rhombohedral AlGaPSb (#160), neutral antimony vacancy defect (VSb), supercell size: 28 atoms; PBE; mean density of states in a window of roughly ±0.4 eV centred on EF: 0.160 states/eV per atom
orthorhombic Ge₂Si₂TaTi₃ (#47), neutral tantalum vacancy defect (VTa), supercell size: 32 atoms; r2SCAN; mean density of states in a window of roughly ±0.4 eV centred on EF: 0.577 states/eV per atom
trigonal C₃GeSi₃Sn (#156), substitutional nitrogen on the carbon site (NC) (next to 4 Si), dopant: N, 16.7%; LDA; mean density of states in a window of roughly ±0.4 eV centred on EF: 0.182 states/eV per atom
NbWTe4 (P-6m2), As substituting for Te (next to 3 Nb), 1 in 16; PBE (remark: doubtful: the average over energy may be far from the value at the Fermi level itself, and can even change the other way); mean density of states in a window of roughly ±0.4 eV centred on EF: 0.484 states/eV per atom
hexagonal B₂Nb, neutral nitrogen interstitial defect (Nᵢ), supercell size: 24 atoms; PBEsol; mean density of states in a window of roughly ±0.4 eV centred on EF: 0.314 states/eV per atom
rhombohedral CrO₃V (#161), neutral chromium vacancy defect (Va_Cr), supercell size: 40 atoms; r2SCAN; mean density of states in a window of roughly ±0.4 eV centred on EF: 0.296 states/eV per atom; spin polarization P close to the Fermi level: -99.95 %; cell spin magnetic moment: 8 μ_B; highest spin moment of any atom: 2.285 μ_B
rhombohedral CNbOV (#160), substitutional phosphorus on the carbon site (P_C), dopant: P, 14.3%; r2SCAN; mean density of states in a window of roughly ±0.4 eV centred on EF: 0.478 states/eV per atom
orthorhombic Ge₂MoSi₄W₂ (#44); PBE; mean density of states in a window of roughly ±0.4 eV centred on EF: 0.181 states/eV per atom
hexagonal As₂CSc₂Sr₂ (#187); LDA; mean density of states in a window of roughly ±0.4 eV centred on EF: 0.478 states/eV per atom
orthorhombic Al₆Ir₂NiRh₃ (#47); PBE; mean density of states in a window of roughly ±0.4 eV centred on EF: 0.383 states/eV per atom
rhombohedral C₇Hf₆Zr (#166); PBE; mean density of states in a window of roughly ±0.4 eV centred on EF: 0.151 states/eV per atom
TiMoSi2 (Pmm2); LDA; mean density of states in a window of roughly ±0.4 eV centred on EF: 0.467 states/eV per atom
pyrite-type As₂Ni (#205); PBEsol; mean density of states in a window of roughly ±0.4 eV centred on EF: 0.269 states/eV per atom; shear modulus (VRH average): 65.43 GPa; Young's modulus (Voigt–Reuss–Hill average): 168.9 GPa; elastic tensor component C11: 276.9 GPa; elastic tensor component C12: 63.25 GPa; elastic tensor component C44: 46.61 GPa
orthorhombic HfRu (#65), neutral hafnium vacancy defect (VHf), biaxial ε∥ = -2% on (110), 32 atoms/cell; PBEsol; mean density of states in a window of roughly ±0.4 eV centred on EF: 0.300 states/eV per atom
triclinic Pt₃S₂Se₂Te₂ (#1); PBEsol (remark: doubtful); mean density of states in a window of roughly ±0.4 eV centred on EF: 0.271 states/eV per atom
monoclinic AsIW (#6), substitutional niobium on the tungsten site (NbW) (next to 1 As, 5 I and 2 W), dopant: Nb, 25%; r2SCAN+rVV10; mean density of states in a window of roughly ±0.4 eV centred on EF: 0.403 states/eV per atom